1. Rb3NbO4 (I-42m), ε_biax = +4.5% in the (100) plane, all other strains zero: DD-r²SCANH theoretical minimum direct band gap 6.597 eV
2. A15 Nb3In, ε_biax = -1% in the (001) plane: DFT (PBEsol) theoretical band-gap energy 0.00 eV; vs experiment: unstrained Nb3In (Pm-3n): band gap = 0 eV (a metal, no gap)